DFT results

Within MS-PBEl, V_S^{0} (next to 2 Mo and 1 Ta) in a sheet of TaMo2S6 (calculated in a cell of 27 atoms) is found to have a work function of 5.55 eV.
A (1 1 0)-oriented surface of YRhSb in F-43m, #216 (11.4 Å thick film) was studied in DFT (PBEsol), where its work function equals 3.64 eV.
A (101) film of Lu2BiO2 (about 7 Å thick (on the ordered crystal's own axes)) was studied in hybrid DFT (HSE06) (remark: doubtful), where its work function equals 2.80 eV.
Within WC, a (1 1 0)-oriented surface of RuB in I41md, #109 (9.0 Å thick film) is found to have a work function of 4.13 eV.
A (1 0 0)-oriented surface of HfIrGe in Pnma, #62 (6.5 Å thick film) was studied in HSEsol, where its work function equals 3.14 eV.
A (1 1 0)-oriented surface of NbRuCu in I4mm, #107 (9.1 Å thick film) was studied in BEEF-vdW, where its work function equals 4.76 eV.
A (0001)-oriented surface of Au2SnSb2 in R-3m, #166 (8.0 Å thick film) was studied in DFT (PBEsol), where its work function equals 4.35 eV.
A (1 0 0)-oriented surface of PdAg4Sn in C2/m, #12 (8.6 Å thick film) was studied in DFT (r2SCAN) (remark: doubtful), where its work function equals 4.23 eV.